Simulation summary

tetragonal cadmium difluoride (CdF2) (No. 136)
functional: r2SCAN
computed electronic band gap: 3.5 eV
expt.: CdF2 (cubic fluorite, Fm-3m): band gap 8.0 eV

orthorhombic Hf2NbTi5Si8 (No. 25), +1.2% (010) biaxial strain
functional: MACE-MPA-0 (machine-learned potential)
total energy per atom referenced to zero strain: 1.518 meV per atom
average in-plane normal stress (+ tensile, − compressive): 1.317 GPa